{"formula": "ScSb3Te6", "sg": "R-3m, rhombohedral", "case": "substitutional Co impurity at the Sb site (CoSb)", "xc": "r²SCAN+rVV10, against HSE06's band edges", "ionisation energy of the defect's deepest level with respect to the closer band edge [eV]": 0.29, "defect emission peak energy [eV]": 0.58}
{"formula": "CdHgTeS", "sg": "R3m, rhombohedral", "case": "H interstitial defect (H(i))", "xc": "a hydrogen-like model (on r²SCAN+rVV10's band mass)", "remark": "a hydrogen-like estimate", "ionisation energy of the defect's deepest level with respect to the closer band edge [eV]": 0.01, "donor energy level below the bottom of the conduction band [eV]": 0.01}